DFT results

| formula | case | method | result |
|---|---|---|---|
| second intermediate in the aqueous cleavage of the Si-O bond of Si(OH)2-O in the ring Si(OH)2O(SiH2O)4 (a cluster model of SiO2) by H3PO4 | 3 further explicit waters, etchant at 1 mol/L, associative path; at this point: adduct | B3LYP-D4/C-PCM | Si–O distance to the leaving group 2.004 angstrom |
| second transition state for cleavage of the Si–O bond in the SiO2 cluster model SiF3-OSi(OH)2F by HF2⁻ in water | 3 further explicit waters, etchant at 1 mol/L, associative path; at this point: Si-F forms and H transfer | B3LYP-D4/C-PCM | Si–O distance to the leaving group 1.695 angstrom; magnitude of the imaginary vibrational frequency 87 1/cm; incipient Si–F bond length 2.420 angstrom; angle between the incoming and leaving groups at the reaction center 81 ° |
| second transition state in the aqueous cleavage of the Si-O bond of Si(NH2)2(OH)-OSiH3 (a cluster model of silicon oxynitride) by water (helped by H3PO4) | 3 further explicit waters, etchant at 1 mol/L, associative path; at this point: H transfer | B3LYP-D4/C-PCM | Si–O distance to the leaving group 1.656 angstrom; magnitude of the imaginary vibrational frequency 312 1/cm |
| third transition state in the aqueous cleavage of the Si-O bond of Si(NH2)2(OH)-OSiH3 (a cluster model of silicon oxynitride) by HF | 3 further explicit waters, etchant at 1 mol/L, associative path; at this point: 3 H transfers | B3LYP-D4/C-PCM | Si–O distance to the leaving group 1.730 angstrom; magnitude of the imaginary vibrational frequency 652 1/cm |
| first transition state of Si-O bond breaking in the wet etching of SiO2 by aqueous OH⁻ (cluster model Si(OH)3-OSiH3) | no further explicit waters, etchant at 1 mol/L, associative path; at this point: Si-O forms | B3LYP-D4/C-PCM | Si–O distance to the leaving group 1.658 angstrom; magnitude of the imaginary vibrational frequency 181 1/cm; incipient Si–O bond length 2.414 angstrom; angle between the incoming and leaving groups at the reaction center 174 ° |
| the first transition state in the aqueous cleavage of the Si-O bond of Si(OSiH3)F2-OSiH3 (a cluster model of SiO2) by water (helped by F⁻) | 3 further explicit waters, etchant at 1 mol/L, associative path; at this point: Si-O forms | B3LYP-D4/C-PCM | Si–O distance to the leaving group 1.616 angstrom; magnitude of the imaginary vibrational frequency 168 1/cm; incipient Si–O bond length 2.343 angstrom; angle between the incoming and leaving groups at the reaction center 82 ° |
| first transition state in the aqueous cleavage of the Si-O bond of Si(OH)3-OH by H3PO4 | 3 further explicit waters, etchant at 1 mol/L, associative path; at this point: Si-O forms | B3LYP-D4/C-PCM | Si–O distance to the leaving group 1.645 angstrom; magnitude of the imaginary vibrational frequency 136 1/cm; incipient Si–O bond length 2.198 angstrom; angle between the incoming and leaving groups at the reaction center 81 ° |
| first transition state in the aqueous cleavage of the Si-O bond of Si(CH3)(OH)2-OSiH3 (a cluster model of a low-k organosilicate) by water (helped by H2SO4) | 3 further explicit waters, etchant at 1 mol/L, its parts already together, associative path; at this point: Si-O forms | B3LYP-D4/C-PCM | Si–O distance to the leaving group 1.724 angstrom; magnitude of the imaginary vibrational frequency 123 1/cm; incipient Si–O bond length 2.313 angstrom; angle between the incoming and leaving groups at the reaction center 172 ° |